Computed values

## CoTeS2 (R-3m, No. 166), P incorporated on the S sublattice, 25% P doping
DFT (PBEsol) results
density of states within about 0.4 eV of the Fermi energy: 0.581 states/eV per atom

## CaZr2Pd9 (P4/mmm, No. 123), Ta incorporated on the Zr sublattice, 1 in every 4 substituted
HSE06 hybrid DFT results
density of states within about 0.4 eV of the Fermi energy: 0.174 states/eV per atom

## SrAuP (Pmmm)
WC results
density of states within about 0.4 eV of the Fermi energy: 0.246 states/eV per atom

## hcp Ag, substitutional Pd impurity, 1 in every 36 substituted
HSE03 results
density of states within about 0.4 eV of the Fermi energy: 0.263 states/eV per atom

## Ca2YAu3 (Cmmm), neutral Ca vacancy, 24-atom cell
MS-B86bl results
density of states within about 0.4 eV of the Fermi energy: 0.642 states/eV per atom

## TaW3SSe7 (Cm, No. 8), neutral missing Se atom (site 6 of 7), 24-site supercell
DFT-LDA results
remark: doubtful: the cells may differ in a second way, such as a distortion that only some of them made, so their differences needn't come from the stated change
density of states within about 0.4 eV of the Fermi energy: 0.311 states/eV per atom

## Zr2Pd9Cu (P4/mmm), Ti substituting for Zr, 1 in 4
HSE06 hybrid DFT results
density of states within about 0.4 eV of the Fermi energy: 0.401 states/eV per atom

## Pd7Ag6 (R-3m, No. 166), neutral missing Ag atom (16-fold site), 52-site supercell
DFT (PBEsol) results
density of states within about 0.4 eV of the Fermi energy: 0.605 states/eV per atom

## MnRuNiAl (F-43m)
TASK results
density of states within about 0.4 eV of the Fermi energy: 0.537 states/eV per atom
spin polarisation of the electronic states near the Fermi level: 54.91 %
largest single-site spin moment (m_max): 3.829 Bohr magnetons

## B2 NiAl, Ag incorporated on the Al sublattice, 1 in every 16 substituted
r2SCAN meta-GGA results
density of states within about 0.4 eV of the Fermi energy: 0.446 states/eV per atom

## cubic Laves phase TaCo2, La incorporated on the Ta sublattice, 1 in every 8 substituted
HSE06 hybrid DFT results
density of states within about 0.4 eV of the Fermi energy: 0.472 states/eV per atom
spin polarisation of the electronic states near the Fermi level: -7.17 %
total spin magnetic moment of the cell: 33.83 Bohr magnetons
largest single-site spin moment (m_max): 2.215 Bohr magnetons

## Fe3Al (Immm)
DFT (PBEsol) results
density of states within about 0.4 eV of the Fermi energy: 1.052 states/eV per atom
G_VRH: 85.85 GPa
Hill Young's modulus EH: 223.2 GPa
largest single-site spin moment (m_max): 2.351 Bohr magnetons
Poisson's ratio νH in the Hill approximation: 0.300
longitudinal sound speed in the polycrystalline material: 6.495 km/s
lab value: Fe3Al (DO3, Fm-3m): ordered moment 2.18 μB (for Fe, 300 K, Fe_II site, spin moment, corrected to perfect atomic order); Fe3Al (Fm-3m): Young's modulus 141 GPa